DFT results

Task: estimate the r2SCAN result for the (110) surface of Mg3Mo2Al18 (space group Fd-3m) (ending in half a plane of Al over half a plane of MgMo, 2 Al, 2 Al, half a plane of Al and Mg2MoAl4).
Answer: shift of the outer Al atoms toward the vacuum, relative to the slab midplane -0.23 Å

Task: estimate the r²SCAN+rVV10 result for a statistically disordered mixed crystal of Ag₀.₃₅Cu₀.₆₅InTe₂ (space group #122).
Answer: heat of formation -0.33 eV per atom

Task: estimate the r²SCAN with HSE06 band edges result for S on P's site in CoP3 (space group Im-3) (in the growth that favours it most) (remark: further charges may be stable).
Answer: formation energy (EF = Eg/2) 0.96 eV

Task: estimate the r²SCAN+rVV10 with HSE06 band edges result for substitutional lithium on the magnesium site (Li_Mg) in tetragonal MgCd₂ZnSe₄ (space group #82) (at the allowed chemical potentials that minimize its formation energy) (remark: further charges may be stable).
Answer: ΔEf(q = +1) with the Fermi energy at the VBM 1.02 eV and ΔEf(q = -1) with the Fermi energy at the VBM 1.39 eV

Task: estimate the r²SCAN with HSE06 band edges result for substitutional sulfur on the oxygen site (S_O) in orthorhombic SbP₅O₁₄ (space group #62) (position 8d, fractional coordinates 0.01, 0.63, 0.16, growth limit with the lowest E_form for this defect) (remark: further charges may be stable).
Answer: ΔEf(q = +2) with the Fermi energy at the VBM -1.64 eV, ΔEf(q = +1) with the Fermi energy at the VBM -1.24 eV and ΔEf(q = 0) with the Fermi energy at the VBM 0.61 eV

Task: estimate the r²SCAN with HSE06 band edges result for a lanthanum-on-hafnium antisite (La_Hf) in orthorhombic LaCuHf₂N₄ (space group #63).
Answer: transition level ε(0/-) measured from the VBM 0.00 eV and transition level ε(0/-) measured down from the CBM 1.00 eV

Q: What does r2SCAN give for a (101)-oriented surface of tetragonal KNaNdNbO₅ (space group #129) (terminated by half a layer of Na over half a layer of Na and 2 O) (remark: 4f levels left out)?
A: The bulk CBM minus lowest unoccupied surface-state energy is 0.15 eV and the average surface stress (fxx + fyy)/2 (positive in tension) is -0.3 N/m.

Q: What does r²SCAN+rVV10 give for rhombohedral Ni₃PtSe₈ (space group #166)?
A: The dNN(Ni–Se) is 2.39 Å and the dNN(Pt–Se) is 2.48 Å.

Task: estimate the r²SCAN+rVV10 with HSE06 band edges result for substitutional nitrogen on the selenium site (N_Se) in tetragonal AgCuCdGeSe₄ (space group #82) (at the allowed chemical potentials that minimize its formation energy).
Answer: formation energy (EF = Eg/2) 2.76 eV

Task: estimate the r²SCAN+rVV10 with HSE06 band edges result for H vacancy in C15H13ClN2O2S (space group P-1) (site 2i at 0.37 0.48 0.38) (remark: further charges may be stable).
Answer: number of unpaired electrons (q = 0) 1 and number of unpaired electrons (q = -1) 0.00

Task: estimate the HSE06 result for a (001)-oriented surface of tetragonal ordered Hg₀.₂₅Cd₀.₇₅Te (space group #115) (terminated by half a layer of Hg over Te, from the bulk band edges).
Answer: ionization potential (IP) 5.41 eV

Task: estimate the r2SCAN result for a random alloy of Sr3Al2Sn0.5Si1.5 (space group Immm).
Answer: mean first-shell distance R for Al–Sn pairs 2.70 Å and mean first-shell distance R for Al–Si pairs 2.52 Å

Task: estimate the DD-RSH-CAM result for the tungsten vacancy (V_W) in triclinic SrWON₂ (space group #1) (on the 1a site, fractional coordinates 0.64, 0.62, 0.11) (remark: further charges may be stable).
Answer: transition level ε(2+/2-) measured from the VBM 1.47 eV and transition level ε(2+/2-) measured down from the CBM 0.05 eV

Task: estimate the r2SCAN result for a (010)-oriented surface of monoclinic Au₃SnP₇ (space group #11) (terminated by Au over 2 P).
Answer: vacuum work function 5.52 eV

Task: estimate the r²SCAN with HSE06 band edges result for substitutional carbon on the nitrogen site (C_N) in β-trigermanium tetranitride (space group #176) (6h site at (0.33, 0.3, 0.25)).
Answer: spectral width of the emission at T = 300 K (h⁺ capture, initial q = -1) 0.52 eV

Q: What does r²SCAN with HSE06 band edges give for substitutional magnesium on the aluminum site (Mg_Al) in θ-aluminum(III) oxide (space group #12) (4i Wyckoff site with reduced coordinates (0.34, 0, 0.18)) (remark: further charges may be stable)?
A: The PL FWHM (300 K, electron capture, initial charge 0) is 0.78 eV.